Formula & Case & Theory & Remark & Result \\
\hline
amorphous Al$_{2}$O$_{3}$ film surface with an areal OH density of 7.2/nm² & reaction O-H* + Si2H6 → O-SiH2(SiH3)* + H2, 1.11 nm² cell, gas at 10 Pa & transition-state theory on HSE06-D3(BJ)//r²SCAN+rVV10 & r2SCAN+rVV10 missed its lab check on sticking probabilities; includes a surface proton's move; one patch of a glass that a learned potential made; the slab has a lower form; with estimated vibrations & common logarithm of the forward reaction rate coefficient (per second, from the adsorbed state) at 250 °C 1.3 \\
the reaction Ir(MeCp)(cod)* → Ir(cyclo[CCH2CH2CHCHCH2CH2CH])(MeCp)* + H* on Ir(111) precovered with 0.6 (MeCp) per nm² & 1.61 nm² cell, cod: 1,5-cyclooctadiene & optB88-vdW//rev-vdW-DF2 & the same calculation in rev-vdW-DF2 missed its lab check on clean surfaces' barriers; it binds differently on the clean surface; the clean surface's value is doubtful & change in transition-state energy from the clean surface, with both energies relative to the gas 0.33 eV \\